amorphous InGaZnO4 slab bearing 6.9 OH per square nanometer of surface, band of the bend of OH bonded to Hf and In (the higher in wavenumber of 2 such; one mode per cell) at the reacting site after the step O-HfCl3* + H2O → O-HfCl2(OH)* + HCl (earlier: HfCl4 binds at O-H and loses Cl as HCl), 1.2 nm² cell | rev-vdW-DF2 (remark: such values missed their lab check in r2SCAN+rVV10; one small patch, and a learned potential made the glass; other bonds also changed, which the equation doesn't show; the product may have lower forms) | wave number (harmonic) 860 1/cm
adsorbate-free Ru(0001), band of the antisymmetric C-H stretch of CH3 bonded to Al (2 modes per cell) at the reacting site after the step AlMe2(OiPr) → AlMe(OiPr)* + Me*, 1.0 nm² cell | r2SCAN+rVV10 (remark: such values missed their lab check in r2SCAN+rVV10; the product may have lower forms) | intensity-weighted mean harmonic frequency 3087 1/cm | 0→1 transition wavenumber (Morse oscillator estimate) 2958 1/cm | harmonic frequency with H replaced by D 2283 1/cm
α-cristobalite SiO2(101) with 4.9 single silanols per nm², band of the O-H stretch of hydrogen-bonded OH bonded to Si (one mode per cell) at the reacting site before the step Al-O-H* + Hf(NMe2)4 → Al-O-Hf(NMe2)3* + HNMe2 (earlier: AlMe3 monomer binds at O-H and loses Me as CH4, then H2O replaces the grafted group's Me with OH, releasing CH4 (twice)), 1.6 nm² cell | r2SCAN+rVV10 (remark: such values missed their lab check in r2SCAN+rVV10) | wave number (harmonic) 3226 1/cm | harmonic frequency with H replaced by D 2358 1/cm
hydroxylated (001) face of monoclinic-phase HfO2 with bridge-bonded OH at an areal density of 7.6 nm⁻², band of the antisymmetric Hf-O stretch of OH bonded to two Hf (one mode per cell) at the reacting site after the step O-H* + O-MoO2Cl* → (O)2MoO2* + HCl (earlier: MoO2Cl2 binds at O-H and loses Cl as HCl), 1.1 nm² cell | DFT-PBEsol (remark: such values missed their lab check in r2SCAN+rVV10; the product may have lower forms; less sure, as it couples to atoms that were held) | wave number (harmonic) 595 1/cm
wurtzite GaN [P63mc], B on Ga's site next to interstitial F, charge 0, C1 but nearly Cs symmetry, local vibrational mode: the 3rd highest of 7 | DFT (r2SCAN) (remark: may lie within the host's longitudinal optical band) | wave number within the harmonic approximation 782 1/cm | harmonic local-mode frequency with boron-10 substituted for the defect's boron-11 atom 798 1/cm | harmonic wavenumber after ¹⁴N → ¹⁵N isotope substitution at an N site 1.63 Å from the defect B atom 775 1/cm
β-phase Si3N4 (0001) surface with areal densities of 6.0 NH2/nm² and 6.0 NH/nm², band of the Si-N stretch of NH2 bonded to Hf and Si (one mode per cell) at the reacting site before the step N-Hf(NH2)(NMe2)2* + NH3 → N-Hf(NH2)2(NMe2)* + HNMe2 (earlier: Hf(NMe2)4 binds at N-H and loses NMe2 as HNMe2, then NH3 replaces the grafted group's NMe2 with NH2, releasing HNMe2), 1.5 nm² cell | rev-vdW-DF2 (remark: such values missed their lab check in r2SCAN+rVV10) | wave number (harmonic) 767 1/cm
4H-silicon carbide [P63mc, hexagonal], complex formed by C on the Si site and a vanadium-on-Si substitution, 4H polytype, charge +1, Cs symmetry, local vibrational mode: the 4th highest of 6 found about its light atoms, mostly of atoms other than the defect's C, in a phonon gap | DFT (r2SCAN) (remark: its lab check passed, but had no case like this; the defect has a further local mode, which wasn't calculated) | wave number within the harmonic approximation 690 1/cm | harmonic frequency with one ¹²C atom 1.67 Å from the defect's C replaced by ¹³C 680 1/cm
AlN (aluminum nitride), Li_Al-H_i, charge +1, Cs symmetry, local vibrational mode: the only one, mainly a stretch of N-H | DFT (r2SCAN) (remark: the ground state's spin is unsure) | wave number within the harmonic approximation 3474 1/cm | harmonic frequency with the defect's H replaced by D 2530 1/cm | harmonic wavenumber after ¹⁴N → ¹⁵N isotope substitution at an N site 1.02 Å from the defect H atom 3467 1/cm
adsorbate-free Mo(110), band of the symmetric C-H stretch of CH2 bonded to C and Zn (one mode per cell) at the reacting site after the step ZnEt2 → ZnEt* + Et*, 1.1 nm² cell | rev-vdW-DF2 (remark: such values missed their lab check in r2SCAN+rVV10; the product may have lower forms) | wave number (harmonic) 2923 1/cm
adsorbate-free Si(001)-(2x1), band of the antisymmetric Si-C stretch of C bonded to four Si (mixed with the bend of SiH bonded to C and two Si; skeletal bend at C bonded to four Si; one mode per cell) at the reacting site after the step SiH2Cl2(g) → SiHCl2* + H* (at the two atoms of one dimer (bare Si and bare C)), 2.4 nm² cell | r2SCAN+rVV10 (remark: the product may have lower forms; less sure, as it couples to atoms that were held) | wave number (harmonic) 633 1/cm
bare Ir(111), band of the antisymmetric Ru-C stretch of CH bonded to two C and Ru (mixed with the skeletal bend at CH bonded to two C and Ru; the higher in wavenumber of 2 such; 3 modes per cell) at the reacting site after the step Ru(EtCp)2 → C14H17Ru* + H* (Ru(EtCp)2 dissociates at a C-H bond of an ethyl's CH3), 1.0 nm² cell | r2SCAN+rVV10 (remark: such values missed their lab check in r2SCAN+rVV10; the product may have lower forms) | intensity-weighted mean harmonic frequency 452 1/cm | harmonic frequency with H replaced by D 422 1/cm
hydroxylated α-Al2O3(0001), with 15.3 bridging OH per nm², loss peak (mostly the O-H stretch of hydrogen-bonded OH bonded to two Al; the higher in wavenumber of 2 such) in the infrared difference spectrum (after less before, reacting groups only, field normal to the surface, 20 cm-1 line width) of the step O-H* + O-Hf(OH)3* → (O)2Hf(OH)2* + H2O (earlier: HfCl4 binds at O-H and loses Cl as HCl, then H2O replaces the grafted group's Cl with OH, releasing HCl (three times)), 1.4 nm² cell | r2SCAN+rVV10 (remark: such values missed their lab check in r2SCAN+rVV10; the product may have lower forms) | wave number (harmonic) 3676 1/cm